Calculated properties

YScAu4 in P4/mmm by r2SCAN → formation energy -0.88 eV/atom
CsLi3Pb4Cl12 in Im-3 by r²SCAN+rVV10 → formation energy -1.67 eV/atom
Y2Mg5 in Ibam by r2SCAN → formation energy -0.02 eV/atom
Ca6GaSn2 in P-62m by r2SCAN → formation energy -0.60 eV/atom
Ba3U2SnS9 in P-3m1 by r²SCAN+rVV10 → formation energy -1.79 eV/atom
BaAg2SiO4 in I-42m by r2SCAN → formation energy -2.02 eV/atom
CrV2O7 in Pa-3 by r²SCAN+U → formation energy -2.18 eV/atom
Ti2Rh3Al in P-3m1 by r2SCAN → formation energy -0.96 eV/atom
Zr5InSi3 in P63/mcm by r2SCAN → formation energy -0.64 eV/atom
Sc4NiGe3 in Pmm2 by r2SCAN → formation energy -0.78 eV/atom
YFeCo2 in R-3m by r2SCAN → formation energy -0.12 eV/atom
GaAlGe in Pnma by r2SCAN → formation energy 0.13 eV/atom
Pd12GaSn3 in P4/mmm by r2SCAN → formation energy -0.48 eV/atom
HfNbMo2 in Fm-3m by r2SCAN → formation energy -0.03 eV/atom
LaAgMgFeO6 in Pc by r²SCAN+U → formation energy -1.95 eV/atom
K2LaInBr6 in P21/c by r²SCAN+rVV10 → formation energy -1.82 eV/atom
PbUF6 in Fm-3m by r²SCAN+U → formation energy -3.39 eV/atom
Pd7AgP2 in I4/mmm by r2SCAN → formation energy -0.38 eV/atom
LaRh2As2 in P4/nmm by r2SCAN → formation energy -1.07 eV/atom
La7AgBr12 in R-3 by r²SCAN+rVV10 → formation energy -1.83 eV/atom
Zr2Fe5B4 in Fmmm by r2SCAN → formation energy -0.33 eV/atom
Nb6Mo5Ir in Immm by r2SCAN → formation energy -0.24 eV/atom
Y2Sc2BCl5 in C2/m by r2SCAN → formation energy -1.92 eV/atom
Cu2In2Sn in C2/c by r2SCAN → formation energy 0.05 eV/atom